- amorphous SiO₂ surface with an OH density of 4.1 nm⁻², MoOF4 adsorbed on a full inhibitor layer of acetic acid (bound by AcOH + OH* → C2H3O2* + H2O; 3.4 per nm²), less one molecule per cell,, in-plane cell area 1.45 nm²: HSE06-D3(BJ)//r2SCAN+rVV10 (remark: not checked against measurements; one patch of a glass that a learned potential made; the slab has a lower form) adsorption energy of the intact molecule, negative when bound -0.99 eV